Calculated properties

ordered ZnS0.4Se0.2Te0.4 (Cm) / PBEsol+D3(BJ) / formation energy -0.48 eV/atom
Ta2Pb (Cmcm) / HSE06 / formation energy 0.26 eV/atom
La4Hg3Ga (R-3m) / r2SCAN / formation energy -0.58 eV/atom
LiIBr2 (P63/mmc) / LDA / formation energy -1.24 eV/atom